r2SCAN predicts that BaGeRu$_2$Sc$_3$ (#139) has a mean atomic volume of 22.8 Å³/atom. r²SCAN+rVV10 predicts that BaCu$_2$S$_4$Zr (#17) has a magnetization M of 0.00 μB per atom. r²SCAN+rVV10 gives the (011) surface of AcCdSbSe (Pmmn) a γ$_{surf}$ of 0.65 J/m². r2SCAN predicts that Al$_6$Ni$_3$Os$_2$ (#71) has a modulus of rigidity of 106 GPa and an E of 265 GPa. the study of a defect (r²SCAN, against HSE06's band edges) predicts that the N$_{O}$ defect in beta-B$_3$O$_5$Tl has a defect formation energy at mid-gap under the most favorable growth conditions of 2.20 eV. r2SCAN gives Y3BeBS7 (P63) a modulus of rigidity of 37 GPa and an E of 93 GPa. r2SCAN predicts that Al$_8$TaTi$_3$ (#44) has a bulk modulus B of 125 GPa. r2SCAN predicts that GeIrPbSn (#14) has a bulk modulus B of 73 GPa. r2SCAN gives the (100) surface of CaY4Cu4Zn (P4/m) a work function Φ of 2.86 eV. r2SCAN predicts that LiAgZn14 (Amm2) has a magnetization M of 0.00 μB per atom. r2SCAN predicts that the (111) face of Ir$_4$Sn$_5$ (#116) (remark: perhaps lowered by a distortion) has a γ$_{surf}$ of 1.37 J/m². r2SCAN predicts that Bi$_2$Ni$_2$O$_7$ (#227) has a formation energy per atom of -0.96 eV/atom. HSEsol predicts that Hg$_2$SSe$_3$Zn$_2$ (#5) has a mean atomic volume of 24.3 Å³/atom. r2SCAN gives the neutral V$_{N}$ defect in HfN$_{10}$Ta$_5$ (#38) a net moment change per monovacancy (ΔM$_{vac}$) of 0.00 μ_B. r2SCAN predicts that the (110) surface of KLiBaSrH6 (F-43m) (remark: perhaps lowered by a distortion) has a γ$_{surf}$ of 0.25 J/m². r2SCAN predicts that Sc4Os3In (P4/mmm) has a mean atomic volume of 17.6 Å³/atom.